compound  space group  system  functional  remark  result
HfO₂(1̄11) (monoclinic, hydroxylated, terminal OH 2.3/nm², bridging OH 2.3/nm²)  -  band of the bend of OH bonded to two Hf (the lower in wavenumber of 2 such; 3 modes per cell) at the reacting site before the step O-H* + TaCl5 → O-TaCl4* + HCl, A_cell = 1.3 nm²  r2SCAN+rVV10  such values missed their lab check in r2SCAN+rVV10  harmonic wavenumber of the lowest mode in the band 923 cm⁻¹; harmonic frequency ω of the band's highest-frequency mode 944 cm⁻¹
NH2 adsorbed on Rh(111) precovered with 11.9 O per nm²  -  1.01 nm² cell  rev-vdW-DF2  -  closest N(ads)–Rh(surf) contact 2.04 Å; internal N-H bond length of the adsorbate 1.03 Å
cassiterite (stannic oxide)  -  C-on-O substitution, total magnetization (μB): 0 for q = 0, 1 for q = -1  HSE06 + one-dimensional multiphonon theory  one charge is never the lowest (negative U); a lower electronic state was found; other routes probably dominate; such values missed their lab check badly, and real capture can be far faster  hole trapping cross-section at 150 K, direct multiphonon mechanism, trap charge -1 before capture 5.3e-19 cm²; hole trapping cross-section at 450 K, direct multiphonon mechanism, trap charge -1 before capture 5.9e-18 cm²; hole capture coefficient Cp at 300 K by direct multiphonon capture, initial charge state -1 1.4e-11 cm³/s; activation energy of the hole capture cross section near 300 K for charge state -1 0.07 eV
amorphous GaZnO_x (Ga/Zn = 1/2)  -  Zn atom (bonded to 4 O at 1.91 to 2.04 Å), undefected host, quenched structure no. 3  HSE06 on r2SCAN geometries  such values missed their lab check; a learned potential made the glass  C_Q (e²qQ/h) of ⁶⁷Zn 16.5 MHz
second transition state in the aqueous cleavage of the Si-N bond of Si(OSiH3)(NH2)2-NHSiH3 (a cluster model of silicon oxynitride) by H2PO4⁻  -  3 further explicit waters, etchant at 1 mol/L, associative path; at this point: H transfer  ωB97M-V/SMD//B3LYP-D4  -  WBI(Si–N_leaving) 0.55; IAO charge on the central Si atom 1.76 e; IAO partial charge of the leaving nitrogen atom -1.08 e
cyclo[CH(O)CHCHCHCHCH]* + O* → cyclo[CCHCHCH(O)CHCH]* + OH* on Ir(100)  -  -  harmonic transition-state theory on RPBE//rev-vdW-DF2  the barrier may be too low, as DFT didn't follow the whole path  log10(k_rev/s⁻¹) at 300 °C, per site at unit coverages 2.5
C₂H₄ on θ-CuAl₂(101), Al/Cu termination  -  -  detailed balance with unit sticking on rev-vdW-DF2  this method missed its lab check on binding energies  log10(k_des/s⁻¹) at 200 °C 11.4; log10(k_des/s⁻¹) at 300 °C 12.2; log10(k_des/s⁻¹) at 400 °C 12.8
(101) surface of α-cristobalite SiO₂ with a single-silanol density of 4.9 nm⁻²  -  C atom (in C12H21O5Ti; bonded to 3 H and C; C-C 1.49 Å) of the adsorbed product of the step O-Ti(C5Me5)(OMe)2* + O3 → O-Ti(OMe)2(C5Me5O3)* (earlier: Ti(C5Me5)(OMe)3 binds at O-H and loses OMe as MeOH), areal coverage of 0.61 per square nanometer  HSE06 ΔSCF on r2SCAN+rVV10 geometries  its lab check passed, but had no case like this; the product may have lower forms  C 1s BE (vs. E_vac of the adsorbate-free surface, one-point calibration to experiment) 291.19 eV
amorphous mixed oxide of indium, gallium and zinc in the atomic proportions 3:2:1  -  O atom (neighbours Ga at 1.85 Å (which has 4 O), Zn at 1.86 Å (4 O), In at 2.06 Å (5 O); 2.32 Å from the defect) at an O vacancy (charge +2; the missing O was bonded to 1 In, 2 Ga and 1 Zn; nearest metals In at 2.3 Å, Zn at 2.4 Å, Ga at 2.6 Å, Ga at 2.7 Å and Ga at 3.1 Å), spectrum broadened by 1 eV, photon energies calibrated using the experimental ZnO peak  r2SCAN with a full core hole  not checked against measurements; a learned potential made the glass  peak absorption cross section at the oxygen K edge (1st peak out of 2) 1.01 Mb; absolute height of the 2nd of 2 peaks in the oxygen K-edge absorption spectrum 0.40 Mb
gallium(III) arsenide (GaAs)  -  Ti-on-Ga substitution, charge state 0, S = 1/2, approximately D2d symmetry  hybrid DFT (HSE06)  -  spin population summed over all As atoms -0.04 electrons; spin population summed over all Ga atoms 0.04 electrons; spin population summed over all Ti atoms 1.00 electrons
α-aluminum oxide  R3̄c  Co-on-Al substitution, charge +1, spin 1/2, about C3 symmetry, nucleus: Co with 6 O at 1.86 to 1.90 Å, part of the defect and with the most spin  PBEsol on HSE06 geometries  -  Voronoi spin population of the atom 0.753 electrons
magnesia (MgO)  -  defect pair of a B-on-Mg substitution and a B-on-Mg substitution, charge +2, Ci symmetry, local vibrational mode: the 7th highest of 8, shared by the defect's B and B  DFT (r2SCAN)  -  mode kinetic energy fraction on O at 1.42 Å from the defect B atom (higher value of 2 such neighbors) 0.04; kinetic energy distribution (KED) fraction for the more weakly contributing of 2 O atoms located 1.42 Å from the defect B 0.04; angle between ⟨111⟩ and the displacement of one of the two B atoms in the defect 4 °